DFT results

In experiments on Sn (β, tetragonal, I41/amd), the density is 7.265 g/cm³ (293 K). We ran GGA-PBEsol on Sn [Ia-3] and found that its unit-cell parameter a is 7.930 angstrom, its ρ_calc is 6.326 g/cm³, its avg. NN distance r_NN is 2.842 angstrom and its shortest distance between non-H atoms is 2.842 angstrom.
We ran r²SCAN on a Se-for-P substitution in a sheet of PbPTe₃ (1 in every 6 substituted) and found that its unit-cell parameter a is 7.495 angstrom, its separation of the outermost nuclei along the surface normal is 3.869 angstrom, its average distance from the impurity site to the 4 nearest atoms is 2.736 angstrom and its relative variation of the area per atom is 0.825 %.
We ran GGA-PBE on Cu₂AlGaO₄ [No. 164] and found that its unit-cell parameter a is 2.948 angstrom and its c is 11.48 angstrom.
When ReMoO₆ [No. 129] is calculated with GGA-PBE, the unit-cell parameter a is 5.347 angstrom and the c is 7.689 angstrom.
We ran GGA-PBEsol on a Mo-for-Ta substitution (site 2 of 2) in LaYTa₂O₈ [No. 5] (1 in every 8 substituted) and found that its unit-cell parameter a is 7.059 angstrom, its lattice parameter b is 11.13 angstrom, its c is 5.086 angstrom, its average distance from the impurity site to the 4 nearest atoms is 1.872 angstrom and its relative change in mean atomic volume is -0.072 %.
We ran r²SCAN on ordered Sn₀.₅Si₀.₅O₂ [No. 113] and found that its unit-cell parameter a is 4.466 angstrom and its c is 5.927 angstrom.
We ran GGA-PBE on MgCdZnO3 [P-3m1] and found that its unit-cell parameter a is 3.133 angstrom and its c is 15.61 angstrom.
We ran GGA-PBE on Zr substituting for Hf in HfO2 [Pca21] (25% Zr) and found that its unit-cell parameter a is 5.281 angstrom, its lattice parameter b is 5.061 angstrom, its c is 5.092 angstrom, its average distance from the impurity site to the 7 nearest atoms is 2.177 angstrom and its relative change in mean atomic volume is 0.790 %.